{"compound": "ScIn(PO4)2", "space_group": "#119", "method": "Boltzmann equation in r²SCAN", "relative coherence contribution to the lattice thermal conductivity at 300 K (r2SCAN) [%]": 4.00, "r2SCAN Boltzmann-transport lattice thermal conductivity anisotropy (highest/lowest direction) at 300 K": 1.27, "300 K lattice thermal conductivity (LTC) in the lowest-κ direction from r2SCAN Boltzmann transport calculations [W m-1 K-1]": 8.78, "mean fractional phonon linewidth ⟨Γ/ω⟩ at T = 300 K from r²SCAN [%]": 1.4, "orientation-averaged phonon thermal conductivity at 300 K from r²SCAN Boltzmann transport calculations [W m-1 K-1]": 9.57}
{"compound": "CdMnIn4O8", "space_group": "#216", "method": "r²SCANh", "calculated VBM–CBM gap [eV]": 1.79}
{"compound": "Pa2FeB10", "space_group": "#55", "method": "r2SCAN meta-GGA", "ΔHf [eV atom⁻¹]": -0.55}
{"compound": "HoCoSi", "space_group": "#62", "system": "(201) surface plane, no spin", "method": "DFT (PBEsol)", "surface formation energy [J/m²]": 1.65}
{"compound": "cubic pyrochlore Sc2Ge2O7", "method": "HSE06 hybrid DFT", "calculated VBM–CBM gap [eV]": 5.60}
{"compound": "BaPbHf2(BO3)4", "space_group": "#2", "method": "r2SCAN meta-GGA", "lattice thermal conductivity along the most conductive direction at 300 K (r2SCAN) [W m-1 K-1]": 1.78}
{"compound": "Ca2VO4", "space_group": "#55", "method": "r²SCAN+U", "ΔHf [eV atom⁻¹]": -3.02}
{"compound": "LuSi3O", "space_group": "#164", "method": "HSE06 hybrid DFT", "calculated VBM–CBM gap [eV]": 1.08}
{"compound": "GaBi3", "space_group": "R-3m", "method": "r²SCAN+rVV10", "V/N [Å³/atom]": 29.5}
{"compound": "Dy3GaSn4", "space_group": "#174", "method": "r2SCAN meta-GGA", "remark": "4f moments left out", "total magnetic moment per atom [μ_B/atom]": 0.00}
{"compound": "Pt5Si3", "space_group": "#12", "system": "(001) surface plane", "method": "r2SCAN meta-GGA", "surface formation energy [J/m²]": 1.17}
{"compound": "Rb2Sn2O3", "space_group": "I213", "method": "r2SCAN meta-GGA", "ρ_calc [g/cm3]": 4.66, "energy above the convex hull of competing phases [meV per atom]": -62, "cohesive energy [eV atom⁻¹]": 3.93}
{"compound": "CuBe18BSe16S4", "space_group": "#111", "method": "HSE06 hybrid DFT", "ρ_calc [g/cm3]": 4.11, "energy above the convex hull of competing phases [meV per atom]": 15}
{"compound": "KBaBiCdO6", "space_group": "#216", "method": "r²SCAN+rVV10", "largest local moment [Bohr magnetons]": 0.30, "μ0M [T]": 0.15, "abs((N_↑ − N_↓)/(N_↑ + N_↓)) at EF [%]": 75, "energy change from FM to the most stable non-FM ordering [meV per magnetic atom]": 9}
{"compound": "FeCo3Be4", "space_group": "Im-3m", "method": "r2SCAN meta-GGA", "bulk modulus K [GPa]": 195}
{"compound": "MgAl2SnP4", "space_group": "#82", "method": "r2SCAN meta-GGA", "V/N [Å³/atom]": 22.6}
{"compound": "InSiTe3", "space_group": "#148", "method": "HSE06 hybrid DFT", "calculated VBM–CBM gap [eV]": 1.33}
{"compound": "FePt2Zn", "space_group": "#123", "method": "r2SCAN meta-GGA", "largest local moment [Bohr magnetons]": 3.35, "μ0M [T]": 0.77, "abs((N_↑ − N_↓)/(N_↑ + N_↓)) at EF [%]": 39, "energy change from FM to the most stable non-FM ordering [meV per magnetic atom]": 44.6}
{"compound": "BiNbO4", "space_group": "#52", "system": "no spin", "method": "HSE06 hybrid DFT", "ΔHf [eV atom⁻¹]": -2.14}
{"compound": "BaInTeI", "space_group": "#160", "method": "r²SCAN+rVV10", "ρ_calc [g/cm3]": 4.86, "energy above the convex hull of competing phases [meV per atom]": 130, "cohesive energy [eV atom⁻¹]": 3.48}
{"compound": "KAuH3", "space_group": "#127", "system": "(112) surface plane", "method": "r²SCAN+rVV10", "surface formation energy [J/m²]": 0.31}
{"compound": "MgO", "system": "(100) surface plane", "method": "r²SCAN+rVV10", "IP [eV]": 5.46, "experimental value": "ionisation energy 6.7 eV (rock-salt, (100) face)"}
{"compound": "Ba2TiNbO6", "space_group": "#225", "method": "r²SCAN+rVV10", "majority-minus-minority spin polarisation of the current [%]": 0.00, "root-mean-square band velocity at EF [10⁵ m/s]": 5.16, "min. plasma freq. over all directions [eV]": 3.48, "ρλ figure of merit [10⁻¹⁶ Ω m²]": 21.0, "resistivity–mean free path product along the most favorable axis [10⁻¹⁶ Ω m²]": 21.0, "highest ρλ among the transport axes [10⁻¹⁶ Ω m²]": 21.0}
{"compound": "Ca2PtInGaAs3", "space_group": "P3m1", "system": "(01-11) surface", "method": "r²SCAN+rVV10", "surface formation energy [J/m²]": 0.85}